| Crystal | Case | Functional | Remark | Equilibrium defect charge for any Fermi-level position within the band gap of monolayer WSe$_2$ [e] |
|---|---|---|---|---|
| O DB (two Hf backbonds) + H near the a-HfO$_2$/ML-WSe$_2$ interface | 1.5 Å into the amorphous HfO2 from interface 1 | HSE06+D3(BJ) | one site in one model; shallow levels aren't counted; a lower structure may be missing | 0.00 |